First-principles data

1. clean W(110) vs. a-Si₃N₄, σ(NH₂) = 4.3 nm⁻², σ(NH) = 4.3 nm⁻², initial uptake of triethylaluminium after the inhibitor (dimethylamino)trimethylsilane (100 Pa; a layer with a one-molecule gap in each cell wherever it stays), p_precursor = 10 Pa: transition-state theory on optB88-vdW//r²SCAN+rVV10 (no better than guessing on published processes) (remark: r2SCAN+rVV10 missed its lab check on sticking probabilities; first steps on ideal surfaces, not a film's selectivity; one patch of a glass that a learned potential made; the slab has a lower form; this approach missed its lab check on selectivity; uptake on W(110) may be too high) log10 of the uptake rate ratio of W(110) to Si₃N₄ at 150 °C 0.0, log10 of the uptake rate ratio of W(110) to Si₃N₄ at 250 °C 0.1